DFT results

Within PET-OMAD-S (machine-learned potential), HfCuZn in No. 71 is found to have a volume of 15.2 Å³ per atom.